Cl4 Pb1 [No. 121]
functional: HSE06+D3
lowest optical-branch frequency at the BZ center (negative for an imaginary mode): 48.49 1/cm

Ge5 Pb3 [No. 38], biaxial ε∥ = +0.75%, (010) plane
functional: PET-OMat-S (machine-learned potential)
remark: doubtful: it relaxed to a cell whose proportions differ from the given one's by over 8%
lowest optical-branch frequency at the BZ center (negative for an imaginary mode): 17.75 1/cm

Au1 Ni1 Sr1 Zn1 [No. 160]
functional: r²SCAN
lowest optical-branch frequency at the BZ center (negative for an imaginary mode): 72.60 1/cm

Co2 Fe1 Mg4 [No. 139]
functional: GGA-PBEsol
lowest optical-branch frequency at the BZ center (negative for an imaginary mode): -112.9 1/cm

Mo5 Nb2 Ta1 [No. 139]
functional: r²SCAN
lowest optical-branch frequency at the BZ center (negative for an imaginary mode): 127.6 1/cm

AlBPSb [P3m1]
functional: SevenNet-l3i5 (machine-learned potential)
lowest optical-branch frequency at the BZ center (negative for an imaginary mode): 108.0 1/cm

Ta1 Ti2 W3 [No. 38]
functional: GGA-PBEsol
lowest optical-branch frequency at the BZ center (negative for an imaginary mode): 125.5 1/cm
electron-phonon coupling parameter: 0.704
electron mean free path at 300 K: 3.087 nm

Ni1 O6 Se1 Sr1 [No. 149], under 6 GPa
functional: SG4
lowest optical-branch frequency at the BZ center (negative for an imaginary mode): 139.7 1/cm

Cu2 S2 Si1 Te2 Zn1 [No. 5]
functional: HSE
lowest optical-branch frequency at the BZ center (negative for an imaginary mode): 66.40 1/cm

Cu1 In2 Nb1 [No. 123]
functional: MACE-MPA-0 (machine-learned potential)
lowest optical-branch frequency at the BZ center (negative for an imaginary mode): 98.82 1/cm

TlScF6 [R-3], at 10 GPa
functional: GGA-PBEsol
lowest optical-branch frequency at the BZ center (negative for an imaginary mode): 42.60 1/cm

B2 O6 Pb1 Sn1 [No. 148]
functional: HSE
lowest optical-branch frequency at the BZ center (negative for an imaginary mode): 80.10 1/cm